Computed values

PbGeSe₂ [I4₁/amd] was studied in B3LYP (remark: doubtful: it includes the strain energy of another functional's geometry), where its ΔH_mix relative to PbSe (I4/mmm) and GeSe (I4/mmm) equals -8.412 meV atom⁻¹.